First-principles data

K3VS4 (space group Pnma) by the study of doping limits (r²SCAN+rVV10, against HSE06's band edges) => EF − EV at the p-type doping limit -0.23 eV, n-type pinning energy below the CBM -0.58 eV
Ca2Ag3SbO6 (space group C2/m) by the study of doping limits (r²SCAN, against HSE06's band edges) => EF − EV at the p-type doping limit -0.15 eV, n-type pinning energy below the CBM 0.11 eV, lower of the two doping limits, each measured into the gap from its band edge -0.15 eV
ordered W0.25Mo0.75Te2 (space group P6_3/mmc) by the study of doping limits (r²SCAN+rVV10, against HSE06's band edges) => EF − EV at the p-type doping limit -1.15 eV, n-type pinning energy below the CBM -0.65 eV
Ac4PoTe5 (space group Pmc2_1) by the study of doping limits (r²SCAN+rVV10, against HSE06's band edges) => EF − EV at the p-type doping limit 0.01 eV, n-type pinning energy below the CBM -1.47 eV
wurtzite-derived Zn2SbN3 by the study of doping limits (r²SCAN+rVV10, against HSE06's band edges) => EF − EV at the p-type doping limit 1.12 eV, n-type pinning energy below the CBM -1.02 eV
Na2HSiTe3O12F (space group Cm) by the study of doping limits (r²SCAN, against HSE06's band edges) => EF − EV at the p-type doping limit 1.91 eV
Be4GeS6 (space group I-42d) by the study of doping limits (r²SCAN, against HSE06's band edges) => EF − EV at the p-type doping limit 0.78 eV, n-type pinning energy below the CBM 0.63 eV
Tb2CdTe4 (space group Fd-3m) by the study of doping limits (r²SCAN, against HSE06's band edges) => EF − EV at the p-type doping limit -0.06 eV, n-type pinning energy below the CBM -0.89 eV
AgCuZnSiS4 (space group I-4) by the study of doping limits (r²SCAN, against HSE06's band edges) => EF − EV at the p-type doping limit 0.42 eV, n-type pinning energy below the CBM 1.32 eV, lower of the two doping limits, each measured into the gap from its band edge 0.42 eV
RbLaSe2 (space group R-3m) by the study of doping limits (r²SCAN+rVV10, against HSE06's band edges) => EF − EV at the p-type doping limit 0.40 eV, n-type pinning energy below the CBM -0.36 eV
ZnIn8Al6SiP16 (space group P-4) by the study of doping limits (r²SCAN+rVV10, against HSE06's band edges) => EF − EV at the p-type doping limit 0.85 eV, n-type pinning energy below the CBM 0.74 eV, lower of the two doping limits, each measured into the gap from its band edge 0.74 eV
Mg3MoN4 (space group Pmn2_1) by the study of doping limits (r²SCAN, against HSE06's band edges) => EF − EV at the p-type doping limit 1.17 eV, n-type pinning energy below the CBM 0.00 eV, lower of the two doping limits, each measured into the gap from its band edge 0.00 eV
ordered Hg0.5Cd0.5O (space group R-3m) by the study of doping limits (r²SCAN, against HSE06's band edges) => EF − EV at the p-type doping limit -0.09 eV, n-type pinning energy below the CBM -1.12 eV
AlSi10C12P (space group P3) by the study of doping limits (r²SCAN, against HSE06's band edges) => EF − EV at the p-type doping limit 1.22 eV, n-type pinning energy below the CBM 0.89 eV, lower of the two doping limits, each measured into the gap from its band edge 0.89 eV
Tl3VO4 (space group P63) by the study of doping limits (r²SCAN, against HSE06's band edges) => EF − EV at the p-type doping limit 0.52 eV
LaYSe3 (space group Pnma) by the study of doping limits (r²SCAN+rVV10, against HSE06's band edges) => EF − EV at the p-type doping limit -0.29 eV, n-type pinning energy below the CBM -0.30 eV
Li3NbS4 (space group I4_1/amd) by the study of doping limits (r²SCAN+rVV10, against HSE06's band edges) => EF − EV at the p-type doping limit 0.47 eV, n-type pinning energy below the CBM 0.13 eV, lower of the two doping limits, each measured into the gap from its band edge 0.13 eV
RbBiO3 (space group R-3) by the study of doping limits (r²SCAN, against HSE06's band edges) => EF − EV at the p-type doping limit 1.84 eV
Li2Zn3SnS6 (space group P-42_1m) by the study of doping limits (r²SCAN, against HSE06's band edges) => EF − EV at the p-type doping limit 1.27 eV, n-type pinning energy below the CBM 1.20 eV, lower of the two doping limits, each measured into the gap from its band edge 1.20 eV
alpha′-Ga2S3 (space group Cc) by the study of doping limits (r²SCAN, against HSE06's band edges) => EF − EV at the p-type doping limit 0.35 eV, n-type pinning energy below the CBM 0.17 eV, larger of the doping-limit offsets EC − E_lim(n) and E_lim(p) − EV 0.35 eV
NiAs-type MgTe (space group P63/mmc) by the study of doping limits (r²SCAN+rVV10, against HSE06's band edges) => EF − EV at the p-type doping limit -0.30 eV, n-type pinning energy below the CBM -0.52 eV
W2Te2SeS (space group P2_1/c) by the study of doping limits (r²SCAN+rVV10, against HSE06's band edges) => EF − EV at the p-type doping limit -1.44 eV, n-type pinning energy below the CBM -0.86 eV
Ag2S (space group Cmcm) by the study of doping limits (r²SCAN+rVV10, against HSE06's band edges) => EF − EV at the p-type doping limit 0.20 eV, n-type pinning energy below the CBM 0.41 eV
In7AlAs8 (space group P21212) by the study of doping limits (r²SCAN+rVV10, against HSE06's band edges) => EF − EV at the p-type doping limit -0.43 eV, n-type pinning energy below the CBM -0.99 eV
La2O2Te (space group I4/mmm) by the study of doping limits (r²SCAN+rVV10, against HSE06's band edges) => EF − EV at the p-type doping limit -0.44 eV, n-type pinning energy below the CBM -0.83 eV
InPS4 (space group I-4) by the study of doping limits (r²SCAN+rVV10, against HSE06's band edges) => EF − EV at the p-type doping limit 0.38 eV, n-type pinning energy below the CBM 0.97 eV
ordered Ge0.125Si0.875C (space group P3m1) by the study of doping limits (r²SCAN, against HSE06's band edges) => EF − EV at the p-type doping limit -0.56 eV, n-type pinning energy below the CBM -0.69 eV, larger of the doping-limit offsets EC − E_lim(n) and E_lim(p) − EV -0.56 eV
Ba6Cu4Sc3InO10Se4 (space group Amm2) by the study of doping limits (r²SCAN, against HSE06's band edges) => EF − EV at the p-type doping limit -0.74 eV, n-type pinning energy below the CBM 2.02 eV
Al2GeSe (space group I-42d) by the study of doping limits (r²SCAN, against HSE06's band edges) => EF − EV at the p-type doping limit 0.36 eV, n-type pinning energy below the CBM 0.27 eV, lower of the two doping limits, each measured into the gap from its band edge 0.27 eV
CaIn2Se4 (space group R-3m) by the study of doping limits (r²SCAN+rVV10, against HSE06's band edges) => EF − EV at the p-type doping limit 0.96 eV, n-type pinning energy below the CBM -1.11 eV
ZnBeSe2 (space group Pmc2_1) by the study of doping limits (r²SCAN, against HSE06's band edges) => EF − EV at the p-type doping limit -0.79 eV, n-type pinning energy below the CBM 0.95 eV
Sr2ZnTeO6 (space group P2_1/c) by the study of doping limits (r²SCAN, against HSE06's band edges) => EF − EV at the p-type doping limit 1.22 eV, n-type pinning energy below the CBM -0.03 eV, lower of the two doping limits, each measured into the gap from its band edge -0.03 eV